Computed values

With r²SCAN+rVV10, we obtain for the reaction Si-CH3 + H2S → Si-SH + CH4 of one molecule with one Si-CH3 bond in porous carbon-doped oxide (SiCOH) with a methyl-to-silicon ratio of 2:3 (Si27C18O45H54 supercell) (at one 1.84 Å bond picked for a low product, with the attacked Si bonded to 3 O and 1 C, and the leaving C to 3 H and 1 Si at angles of 109°, 111° and 113° to the bond, at the transition state) (remark: the glass is a bond-switching model) a Bader charge on the attacked Si atom of 3.12 e, a QTAIM charge of the leaving C atom of -0.46 e, a net Bader charge on the reacting molecule's S of -0.44 e and a QTAIM charge of the transferred H atom of 0.07 e.
Calculations on the reaction Si-O + HCl → Si-Cl + H-O of one molecule with one Si-O bond in amorphous SiO2 (low density) (at one 1.62 Å bond picked as typical, with the attacked Si bonded to 4 O, and the leaving O to 2 Si at an angle of 129° to the bond, in the product) with r²SCAN+rVV10 (remark: the glass is a bond-switching model) yield a Bader charge on the attacked Si atom of 3.19 e, a QTAIM charge of the leaving O atom of -1.46 e, a net Bader charge on the reacting molecule's Cl of -0.75 e and a QTAIM charge of the transferred H atom of 0.66 e.
Calculations on the reaction Si-N + H2 → Si-H + H-N of one molecule with one Si-N bond in Si4O5N2 (amorphous) (at one 1.8 Å bond picked for a low transition state, with the attacked Si bonded to 3 N and 1 O, and the leaving N to 3 Si at angles of 88° and 129° to the bond, at the transition state) with r²SCAN+rVV10 (remark: a learned potential made the glass) yield a Bader charge on the attacked Si atom of 3.09 e, a QTAIM charge of the leaving N atom of -2.17 e, a partial charge (Bader) on the attacking H of the molecule of -0.39 e and a QTAIM charge of the transferred H atom of 0.24 e.
Calculations on the reaction Si-O + HF → Si-F + H-O of one molecule with one Si-O bond in Y2Si2O7 (amorphous) (at one 1.67 Å bond picked as typical, with the attacked Si bonded to 4 O, and the leaving O to 2 Si at an angle of 123° to the bond, in the product) with r²SCAN+rVV10 (remark: a learned potential made the glass; other bonds change too) yield a Bader charge on the attacked Si atom of 3.23 e, a QTAIM charge of the leaving O atom of -1.46 e, a net Bader charge on the reacting molecule's F of -0.89 e and a QTAIM charge of the transferred H atom of 0.63 e.
With r²SCAN+rVV10, we obtain for the reaction Si-Si + H2S → Si-SH + H-Si of one molecule with one Si-Si bond in hydrogenated amorphous Si network (H12Si108) in which 10% of the atoms are H (at one 2.41 Å bond picked as typical, with the attacked Si bonded to 4 Si, and the leaving Si to 4 Si at angles of 90°, 107° and 118° to the bond, in the product) (remark: a learned potential made the glass) a Bader charge on the attacked Si atom of 0.46 e, a QTAIM charge of the leaving Si atom of 0.52 e, a net Bader charge on the reacting molecule's S of -0.65 e and a QTAIM charge of the transferred H atom of -0.64 e.
Calculations on the reaction Si-O + NH3 → Si-NH2 + H-O of one molecule with one Si-O bond in amorphous TiSi2O6 (at one 1.6 Å bond picked as typical, with the attacked Si bonded to 4 O, and the leaving O to 1 Si and 2 Ti at angles of 100° and 151° to the bond, before the molecule comes) with r²SCAN+rVV10 (remark: a learned potential made the glass) yield a Bader charge on the attacked Si atom of 3.24 e and a QTAIM charge of the leaving O atom of -1.49 e.